Calculated properties

At the rev-vdW-DF2//r2SCAN+rVV10 level, the reaction O-H* + SiMe2(nOct)(NMe2) → O-SiMe2(nOct)* + HNMe2 (SiMe2(nOct)(NMe2) = (dimethylamino)dimethyl(octyl)silane) on amorphous SiO2 surface with an OH density of 4.1 nm⁻² (2.90 nm² periodic slab model) (remark: not checked against measurements; one patch of a glass that a learned potential made; the gaseous product is hardly bound there; the slab has a lower form) shows an energy of the adsorbed products relative to the separated reactants of -0.59 eV. According to rev-vdW-DF2, the reaction TiCpCl3* → TiCpCl2* + Cl* on Si-terminated C54-TiSi2(111) (remark: this method puts whole depositions too far uphill) has a ΔrE for separately adsorbed species of -0.30 eV. At the RPBE//rev-vdW-DF2 level, bond cleavage in Mo(NH)Cl4* yielding MoNCl4* and H* on the Mo/N-terminated (001) facet of β-phase Mo2N (remark: this method puts whole depositions too far uphill) shows a ΔrE for separately adsorbed species of 0.27 eV. At the RPBE//rev-vdW-DF2 level, the elementary step CH2CH(CH2)O* + * → CH2CHCH2* + O* on Rh(211) (remark: not checked against measurements) shows a ΔrE for separately adsorbed species of -1.63 eV. According to r2SCAN on r2SCAN+rVV10 geometries, the reaction Al-O + H2O → Al-OH + H-O of one molecule with one Al-O bond in a-HfAl2O5 (reaction at Al in 4-fold O coordination, cleaving a representative 1.75 Å bond to O that is linked to 1 Al and 2 Hf at 96° and 126° to the cleaved bond) (remark: the same calculation in r2SCAN+rVV10 missed its lab check on reaction energies; a learned potential made the glass; other bonds change too; the search is unsure in glasses with a metal; the attacked bond doesn't fully break; includes a lasting rearrangement of the glass) has a ΔrE relative to the infinitely separated molecule and glass, negative if exoergic of 0.62 eV. At the r2SCAN+rVV10//rev-vdW-DF2 level, the reaction Mo((CH3)3CN)2Cl2* → Mo((CH3)3CN)Cl2* + (CH3)3CN* on Mo(110) (remark: this method puts whole depositions too far uphill; a bond is so stretched that an adsorbate may be little more than its pieces) shows a ΔrE for separately adsorbed species of -0.64 eV. At the rev-vdW-DF2 level, the reaction chain-C6* → 2 CCC* on Si-terminated tetragonal WSi2(112) (chain-C6: a chain of bare carbon atoms) (remark: not checked against measurements; the surface itself rearranges) shows a ΔrE for separately adsorbed species of 0.65 eV. At the RPBE//rev-vdW-DF2 level, acac(ads) + NH3(ads) → Hacac(ads) + NH2(ads) on Ru(10-11) (Hacac: acetylacetone (enol), acac: acetylacetonate) (remark: not checked against measurements) shows a ΔrE for separately adsorbed species of 0.45 eV.